First-principles data

Q: What does HSE06 give for carbon substituting for indium in InAlP<sub>2</sub> (space group No. 115)?
A: The shortest C–P bond length, q = +1 is 1.99 Å, the displacement of C from the lattice site in charge state +1 is 0.02 Å, the shortest C–P bond length, q = 0 is 1.87 Å, the displacement of C from the lattice site in charge state 0 is 0.61 Å, the shortest C–P bond length, q = -1 is 1.83 Å and the displacement of C from the lattice site in charge state -1 is 0.85 Å.